{"formula": "Zr5RuSb3", "sg": "P6_3/mcm", "case": "121Sb Mössbauer parameters", "xc": "r2SCAN", "antimony isomer shift referenced to InSb [mm/s]": 1.71, "eQV_zz(Sb) [mm/s]": -2.91, "Vzz(Sb) [×10²¹ V/m²]": 6.65, "Sb quadrupolar asymmetry parameter ηQ": 0.78}
{"formula": "SrNi2SnSb", "sg": "P4/nmm", "case": "121Sb Mössbauer spectrum", "xc": "r2SCAN", "antimony isomer shift referenced to InSb [mm/s]": 1.80, "eQV_zz(Sb) [mm/s]": -1.32, "Vzz(Sb) [×10²¹ V/m²]": 3.01, "Sb quadrupolar asymmetry parameter ηQ": 0.00}